First-principles data

1. tetragonal LaAgOSe (P4/nmm, No. 129), +2% uniaxial strain along [001], other dimensions held: r2SCAN mean distance to the nearest neighbour 2.594 Å, shortest distance from O to its first shell of neighbours 2.396 Å, longest distance from O to its first shell of neighbours 2.396 Å
2. trigonal AgAlS₂ (P3m1, No. 156), +3% biaxial strain in the (0001) plane, other dimensions held: r2SCAN mean distance to the nearest neighbour 2.454 Å, shortest distance from Ag to its first shell of neighbours 2.457 Å, longest distance from Ag to its first shell of neighbours 2.747 Å
3. LiIrTe2 (P-3m1), +6.75% shear strain between [11-20] and [1-100]: r2SCAN mean distance to the nearest neighbour 2.726 Å, shortest distance from Li to its first shell of neighbours 2.902 Å, longest distance from Li to its first shell of neighbours 3.018 Å
4. orthorhombic HfPt (Cmcm, No. 63), on the lattice of TiPt: PBEsol mean distance to the nearest neighbour 2.610 Å, mean distance from the Hf site to its 9 nearest neighbours 2.728 Å
5. hexagonal Ga₂S₃: PBEsol (remark: doubtful) mean distance to the nearest neighbour 2.248 Å, shortest distance from Ga to its first shell of neighbours 2.205 Å
6. trigonal IrAg₂CuAl₄ (P3m1, No. 156), +1.6% uniaxial strain along [11-20], other dimensions held: r2SCAN mean distance to the nearest neighbour 2.552 Å, shortest distance from Cu to its first shell of neighbours 2.448 Å, longest distance from Cu to its first shell of neighbours 2.935 Å
7. cubic PdAl₂F₆ (Fm-3m, No. 225), on the lattice of PdTl2F6: r2SCAN mean distance to the nearest neighbour 2.166 Å, mean distance from the Al site to its 12 nearest neighbours 3.029 Å
8. monoclinic ZnWO₄ (P2/c, No. 13), +2% uniaxial strain along [010], other dimensions held: HSE06 mean distance to the nearest neighbour 1.863 Å, shortest distance from O to its first shell of neighbours 1.780 Å, longest distance from O to its first shell of neighbours 2.154 Å
9. trigonal HfPtSe₃Te (P3m1, No. 156), +1.5% biaxial strain in the (0001) plane, other dimensions held: r²SCAN+D3(BJ) mean distance to the nearest neighbour 2.642 Å, shortest distance from Pt to its first shell of neighbours 2.574 Å, longest distance from Pt to its first shell of neighbours 2.632 Å
10. cubic LiCa₄P₃N₆ (Im-3m, No. 229), on the lattice of LiCa4B3N6: r2SCAN mean distance to the nearest neighbour 1.857 Å, mean distance from the P site to its 2 nearest neighbours 1.550 Å
11. tetragonal PbBe₄SSe₄ (I-4m2, No. 119), on the lattice of CdBe4SSe4: HSE06 mean distance to the nearest neighbour 2.235 Å, mean distance from the Pb site to its 4 nearest neighbours 2.839 Å
12. Pd3Si (Pm-3m), on the lattice of Ni3Si: r2SCAN mean distance to the nearest neighbour 2.450 Å, mean distance from the Pd site to its 12 nearest neighbours 2.450 Å
13. monoclinic Al₂SeSTe (Cc, No. 9), on the lattice of Ga2SeSTe: r2SCAN mean distance to the nearest neighbour 2.376 Å, mean distance from the Al site to its 4 nearest neighbours 2.423 Å
14. Ca3As2P (P-62m), +1.5% uniaxial strain along [0001], other dimensions held: r2SCAN mean distance to the nearest neighbour 2.713 Å, shortest distance from As to its first shell of neighbours 2.549 Å, longest distance from As to its first shell of neighbours 2.549 Å
15. rhombohedral ScGaCO (R-3m, No. 166), on the lattice of ScAlCO: r2SCAN mean distance to the nearest neighbour 2.024 Å, mean distance from the Ga site to its 4 nearest neighbours 1.992 Å
16. tetragonal BaO2 (I4/mmm), +3% shear strain between [001] and [110]: HSE06 mean distance to the nearest neighbour 1.878 Å, shortest distance from Ba to its first shell of neighbours 2.696 Å, longest distance from Ba to its first shell of neighbours 2.793 Å
17. Ru3As7P5 (P1), +3% uniaxial strain along [010], other dimensions held: r2SCAN mean distance to the nearest neighbour 2.327 Å, shortest distance from P to its first shell of neighbours 2.301 Å, longest distance from P to its first shell of neighbours 2.459 Å
18. hexagonal Zr₂AlC (P6₃/mmc, No. 194), on the lattice of Ta2AlC: r2SCAN mean distance to the nearest neighbour 2.349 Å, mean distance from the Zr site to its 3 nearest neighbours 2.190 Å
19. tetragonal CuRh₃ (P4/mmm, No. 123), on the lattice of IrRh3: r2SCAN mean distance to the nearest neighbour 2.693 Å, mean distance from the Cu site to its 12 nearest neighbours 2.696 Å
20. orthorhombic GaO (Immm, No. 71), +4.5% biaxial strain in the (001) plane, other dimensions held: PBEsol mean distance to the nearest neighbour 1.972 Å, shortest distance from O to its first shell of neighbours 1.972 Å, longest distance from O to its first shell of neighbours 2.183 Å
21. monoclinic LiHSe (Cc, No. 9), +1.6% uniaxial strain along [001], other dimensions held: HSE06 mean distance to the nearest neighbour 1.854 Å, shortest distance from H to its first shell of neighbours 1.468 Å, longest distance from H to its first shell of neighbours 1.468 Å
22. tetragonal Sr₂TeH₂ (I4/mmm, No. 139), on the lattice of Ca2TeH2: r2SCAN mean distance to the nearest neighbour 2.543 Å, mean distance from the Sr site to its 4 nearest neighbours 2.350 Å
23. α-PbO2-type SnO₂, +1.8% shear strain between [010] and [100]: r2SCAN mean distance to the nearest neighbour 2.033 Å, shortest distance from Sn to its first shell of neighbours 2.028 Å, longest distance from Sn to its first shell of neighbours 2.122 Å
24. trigonal AuPd₂Sn (P3m1, No. 156), on the lattice of AuAg2Sn: PBEsol mean distance to the nearest neighbour 2.826 Å, mean distance from the Pd site to its 12 nearest neighbours 2.932 Å